Computed values

1. half-Heusler ZrIrSb: r²SCAN formation energy from the elements -1.1 eV atom⁻¹
2. B2 TaRu: r²SCAN formation energy from the elements -0.3 eV atom⁻¹
3. Sr₄GeN₄ [C2/c]: r²SCAN formation energy from the elements -0.8 eV atom⁻¹
4. V16AsSe15 [Cm]: r²SCAN formation energy from the elements -1.0 eV atom⁻¹
5. HfZr₂C₃ [P3̄m1]: r²SCAN formation energy from the elements -1.0 eV atom⁻¹
6. USnTe₄ [P2/m]: r²SCAN+rVV10 formation energy from the elements -0.5 eV atom⁻¹
7. MnNi₂ [Cmmm]: r²SCAN formation energy from the elements -0.2 eV atom⁻¹
8. LaAuIn [P6̄2m]: r²SCAN+rVV10 formation energy from the elements -0.9 eV atom⁻¹
9. ZrWO₄ [P1̄]: r²SCAN+rVV10 formation energy from the elements -2.9 eV atom⁻¹
10. In2V2O7 [Fd-3m]: r²SCAN+U+rVV10 formation energy from the elements -2.2 eV atom⁻¹
11. α-CaAlF5 [C2/c]: r²SCAN formation energy from the elements -4.0 eV atom⁻¹
12. La2Pd3Ga2 [Cmcm]: r²SCAN formation energy from the elements -0.9 eV atom⁻¹
13. CuIn₅Te₈ [C2]: HSE06 formation energy from the elements -0.4 eV atom⁻¹
14. Tb₂Te₃ (terbium(III) telluride) [Fddd]: r²SCAN+rVV10 formation energy from the elements -1.7 eV atom⁻¹
15. Ni₂CoSe₄ [C2/m]: r²SCAN formation energy from the elements -0.3 eV atom⁻¹
16. Zr₃Co₈In [P3m1]: r²SCAN formation energy from the elements -0.2 eV atom⁻¹